With r2SCAN meta-GGA, we obtain for Sn3Ge2Si (#8) a shortest distance between non-H atoms of 2.407 Å.

With DFT (PBEsol), we obtain for GeSi5 (#13) a shortest distance between non-H atoms of 2.355 Å.

With HSE06 hybrid DFT, we obtain for Ge2Si (#5) a shortest distance between non-H atoms of 2.377 Å.